{"compound": "CoZn₃N", "space_group": "P4/mmm", "system": "+1% uniaxial strain parallel to [001]", "method": "SevenNet-0 (machine-learned potential)", "minimum optical phonon frequency ω_min at the Γ point (imaginary modes negative) [cm⁻¹]": -48.66}